Simulation summary

When silicon carbide (Pmma) is calculated with PBEsol, the wavenumber of the lowest-lying optical phonon at the Brillouin zone centre (negative if imaginary) is 276.8 cm^-1.